DFT results

r2SCAN+rVV10 run on Q³ α-cristobalite SiO2(101) surface (4.9 SiOH nm⁻²), band of the O-H stretch of weakly hydrogen-bonded OH bonded to Si (one mode per cell) at the reacting site before the step Al-O-H* + Hf(NMe2)4 → Al-O-Hf(NMe2)3* + HNMe2 (earlier: AlMe3 monomer binds at O-H and loses Me as CH4, then H2O replaces the grafted group's Me with OH, releasing CH4 (twice)), cell area 1.6 nm² (remark: such values missed their lab check in r2SCAN+rVV10) finished: vibrational frequency in the harmonic approximation = 3773 1/cm, harmonic frequency ω of the deuterated analog (D for H) = 2748 1/cm